Simulation summary

r²SCAN run on α-aluminum fluoride, Ni on the Al site finished: nearest-neighbor Ni-F distance (charge state -1) = 1.96 Å, off-centre displacement of the Ni atom at charge -1 = 0.00 Å